When polar orthorhombic (Pca21) Hf0.5Zr0.5O2 with Al on 6.25% of the cation sites, Ce on 3.12% of the cation sites and compensating vacancies on 1.56% of the O sites (stress-free, one quasi-random Zr15Hf14Al2CeO63 cell, uniform polarization reversal with oxygen crossing the cation planes, through Pbcm) is calculated with r2SCAN (remark: the same calculation in r2SCAN+rVV10 missed its lab check; real films switch at far lower fields), the intrinsic coercive field for forward switching, from the steepest slope of the energy path is 15.7 MV/cm and the backward-switching intrinsic E_c, from the steepest gradient of the energy–polarization path is 16.4 MV/cm. When wurtzite AlN with Ca on 8.33% of the cation sites and Si on 8.33% of the cation sites ((0001) film at 0% biaxial strain, one quasi-random Al40Ca4Si4N48 cell, uniform polarization reversal through the layered hexagonal structure) is calculated with LDA (remark: the same calculation in r2SCAN+rVV10 missed its lab check; real films switch at far lower fields), the intrinsic coercive field for forward switching, from the steepest slope of the energy path is 39.0 MV/cm and the backward-switching intrinsic E_c, from the steepest gradient of the energy–polarization path is 39.4 MV/cm.